Computed values

- one In adatom on Si(111):F (one F on each surface Si): transition-state theory on r2SCAN+rVV10 (remark: this method missed its lab check on barriers; may depend on the cell and k-mesh; an idealized termination) rate per path of hopping in the easiest direction (25 °C) 1.3e+10 s⁻¹, rate per path of hopping in the easiest direction (100 °C) 3.2e+10 s⁻¹